Computed values

Within TASK, missing O atom with 2 H atoms added, near the boundary of amorphous Al2O3 on amorphous InGaZnO4 (at a depth of 1.6 Å in amorphous InGaZnO4 from interface 2) (remark: one site in one model; one charge is only metastable; the passivant doesn't stay bonded at the defect; the same calculation in HSE06 missed its lab check) is found to have an Et − Ev (+2/+1), a-InGaZnO4 of 3.73 eV. model 2 of the a-SiO2/a-InGaZnO4 interface with a nearby O vacancy and added N (at a depth of 3.2 Å in amorphous InGaZnO4 from interface 1) was studied in HISS (remark: one site in one model; a metastable level in HSE06; the same calculation in HSE06 missed its lab check), where its Et − Ev (+1/0), a-InGaZnO4 equals 1.76 eV and its Et − Ev (0/-1), a-InGaZnO4 equals 1.59 eV. Within HISS, H interstitial near the amorphous HfO2/amorphous InGaZnO4 interface (1.0 Å from interface 1 in a-InGaZnO4, bonded to 1 O for q = +1 and to 1 In + 1 Zn for q = -1) (remark: one site in one model; one charge is only metastable; the glass itself may hold the carrier; the same calculation in HSE06 missed its lab check) is found to have an Et − Ev (+1/-1), a-InGaZnO4 of 4.00 eV.